Simulation summary

gas-phase ion-pair formation e⁻ + MeSO3H → CH3SO2⁺ + OH⁻ + e⁻, parent molecule: methanesulfonic acid by PBE0-D3(BJ)//ωB97X-D3(BJ) (remark: not checked against measurements) => thermochemical threshold energy at 0 K 10.91 eV
the gas-phase ion-pair formation e⁻ + Ru(allyl)I(CO)2 → Ru(allyl)I(CO)⁻ + CO⁺ + e⁻ by B2GP-PLYP-D3(BJ)//ωB97X-D3(BJ) (remark: not checked against measurements) => thermochemical threshold energy at 0 K 13.54 eV
the gas-phase dissociative ionization e⁻ + Zn(OEt) → Zn⁺ + OEt + 2 e⁻ by PBE0-D3(BJ)//ωB97X-D3(BJ) (remark: not checked against measurements; a structure keeps a stray imaginary mode) => thermochemical threshold energy at 0 K 10.38 eV
gas-phase dissociative electron attachment e⁻ + (CH2SiH2)3 → C3H11Si3⁻ (SMILES [CH]1[SiH2]C[SiH2]C[SiH2]1) + H, parent molecule: 1,3,5-trisilacyclohexane by PBE0-D3(BJ)//ωB97X-D3(BJ) (remark: not checked against measurements) => thermochemical threshold energy at 0 K 2.31 eV
gas-phase dissociative electron attachment e⁻ + WO(OMe)2 → W(OMe)2 + O⁻ by ωB97M-V//ωB97X-D3(BJ) (remark: not checked against measurements; a ground state's spin is unsure) => thermochemical threshold energy at 0 K 5.75 eV
gas-phase dissociative electron attachment e⁻ + AlHPh → AlH + Ph⁻ by ωB97M-V//ωB97X-D3(BJ) (remark: not checked against measurements) => thermochemical threshold energy at 0 K 1.15 eV
the gas-phase ion-pair formation e⁻ + Mo(O2CH)2 → Mo(O2CH)⁺ + O2CH⁻ + e⁻ by PBE0-D3(BJ)//ωB97X-D3(BJ) (remark: not checked against measurements) => thermochemical threshold energy at 0 K 8.71 eV
dissociative electron attachment to gas-phase IrOF4 yielding IrF4⁻ + O by B2GP-PLYP-D3(BJ)//ωB97X-D3(BJ) (remark: not checked against measurements) => thermochemical threshold energy at 0 K -1.23 eV
Br⁻ formation from gas-phase MnBr by electron attachment with loss of atomic Mn by ωB97M-V//ωB97X-D3(BJ) (remark: not checked against measurements) => thermochemical threshold energy at 0 K -0.56 eV
dissociative (e,2e) reaction of gas-phase TiCl(NH2)2 leading to neutral Ti(NH2)2 and the Cl⁺ ion by B2GP-PLYP-D3(BJ)//ωB97X-D3(BJ) (remark: not checked against measurements) => thermochemical threshold energy at 0 K 17.95 eV
the gas-phase dissociative ionization e⁻ + As(SiMe3)Cl2 → As(SiMe3)Cl + Cl⁺ + 2 e⁻ by CCSD(T)//ωB97X-D3(BJ) (remark: not checked against measurements) => thermochemical threshold energy at 0 K 16.10 eV
gas-phase dissociative ionization e⁻ + Fe(acac) → Fe⁺ + acac + 2 e⁻, acac: acetylacetonato by r²SCAN-D4//ωB97X-D3(BJ) (remark: not checked against measurements; a ground state's spin is unsure) => thermochemical threshold energy at 0 K 11.54 eV
gas-phase dissociative ionization e⁻ + Si(NMe2)3 → Si(NMe2)2⁺ + NMe2 + 2 e⁻ by r²SCAN-D4//ωB97X-D3(BJ) (remark: not checked against measurements) => thermochemical threshold energy at 0 K 9.26 eV
gas-phase DEA channel Co(SiCl3)(CO)3 + e⁻ → Co(CO)3 + SiCl3⁻ by r²SCAN-D4//ωB97X-D3(BJ) (remark: not checked against measurements; the double hybrid and the other functionals disagree) => thermochemical threshold energy at 0 K -0.27 eV
the gas-phase dissociative electron attachment e⁻ + AlEt2 → AlEt + C2H5⁻ by CCSD(T)//ωB97X-D3(BJ) (remark: not checked against measurements) => thermochemical threshold energy at 0 K 1.85 eV
gas-phase ion-pair formation e⁻ + ZnH(NMe2) → ZnH⁺ + NMe2⁻ + e⁻ by B2GP-PLYP-D3(BJ)//ωB97X-D3(BJ) (remark: not checked against measurements) => thermochemical threshold energy at 0 K 10.41 eV
dissociative electron attachment to gas-phase N2F4 yielding NF2⁻ + NF2, parent molecule: tetrafluorohydrazine by r²SCAN-D4//ωB97X-D3(BJ) (remark: not checked against measurements) => thermochemical threshold energy at 0 K -0.26 eV
the gas-phase dissociative electron attachment e⁻ + SnO(OH) → SnO⁻ + OH by ωB97M-V//ωB97X-D3(BJ) (remark: not checked against measurements) => thermochemical threshold energy at 0 K 1.36 eV
the gas-phase dissociative electron attachment e⁻ + ZrHCl2 → ZrCl2 + H⁻ by PBE0-D3(BJ)//ωB97X-D3(BJ) (remark: not checked against measurements) => thermochemical threshold energy at 0 K 2.37 eV
gas-phase dissociative ionization e⁻ + SiF3(acac) → SiF2(acac)⁺ + F + 2 e⁻, acac: acetylacetonato by r²SCAN-D4//ωB97X-D3(BJ) (remark: not checked against measurements) => thermochemical threshold energy at 0 K 11.30 eV
gas-phase dissociative ionization e⁻ + Si(vinyl) → Si⁺ + C2H3 + 2 e⁻ by B2GP-PLYP-D3(BJ)//ωB97X-D3(BJ) (remark: not checked against measurements) => thermochemical threshold energy at 0 K 11.41 eV
gas-phase dissociative electron attachment e⁻ + Ru(EtCp)Et(CO)2 → RuEt(CO)2⁻ + EtCp by r²SCAN-D4//ωB97X-D3(BJ) (remark: not checked against measurements) => thermochemical threshold energy at 0 K 1.84 eV
dissociative electron attachment to gas-phase CrO2H2 yielding Cr(O)H2⁻ + O by CCSD(T)//ωB97X-D3(BJ) (remark: not checked against measurements; some of this molecule's thresholds have a large triples correction) => thermochemical threshold energy at 0 K 3.45 eV
gas-phase DEA channel Mo(CO)2(PH3) + e⁻ → Mo(CO)(PH3)⁻ (rearranged) + CO by CCSD(T)//ωB97X-D3(BJ) (remark: not checked against measurements; some of this molecule's thresholds have a large triples correction) => thermochemical threshold energy at 0 K 0.18 eV
NH2⁻ formation from gaseous HfF(NH2) by electron-induced ion-pair dissociation, leaving HfF⁺ by PBE0-D3(BJ)//ωB97X-D3(BJ) (remark: not checked against measurements; the spin-orbit correction may lower a closed shell slightly too much) => thermochemical threshold energy at 0 K 10.90 eV
reaction NH2OH(g) + e⁻ → NH2(g) + OH⁺(g) + 2e⁻, parent molecule: hydroxylamine by ωB97M-V//ωB97X-D3(BJ) => thermochemical threshold energy at 0 K 15.65 eV
gas-phase dissociative ionization e⁻ + Ni(EtCp)(OH) → Ni(EtCp) + OH⁺ + 2 e⁻ by B2GP-PLYP-D3(BJ)//ωB97X-D3(BJ) (remark: not checked against measurements) => thermochemical threshold energy at 0 K 16.49 eV
gas-phase dissociative ionization e⁻ + iPr-fmd → (CH3)2CHNCHNC(CH3)2 + H⁺ + 2 e⁻, parent molecule: the neutral radical of the N,N'-diisopropylformamidinato ligand by B2GP-PLYP-D3(BJ)//ωB97X-D3(BJ) (remark: not checked against measurements) => thermochemical threshold energy at 0 K 14.85 eV
gas-phase dissociative ionization e⁻ + ZnCl2(PMe3) → ZnCl(PMe3) + Cl⁺ + 2 e⁻ by ωB97M-V//ωB97X-D3(BJ) (remark: not checked against measurements) => thermochemical threshold energy at 0 K 17.67 eV
gas-phase dissociative electron attachment e⁻ + WPhCl5 → WPhCl4⁻ + Cl by PBE0-D3(BJ)//ωB97X-D3(BJ) (remark: not checked against measurements) => thermochemical threshold energy at 0 K -1.09 eV
reaction RuH(PF3)3(g) + e⁻ → RuH(PF3)2(g) + PF3⁺(g) + 2e⁻ by r²SCAN-D4//ωB97X-D3(BJ) (remark: not checked against measurements) => thermochemical threshold energy at 0 K 12.81 eV
gas-phase electron–SiHClBr collision process yielding the SiClBr⁺ fragment ion, a neutral H atom and 2 free electrons by ωB97M-V//ωB97X-D3(BJ) (remark: not checked against measurements) => thermochemical threshold energy at 0 K 11.31 eV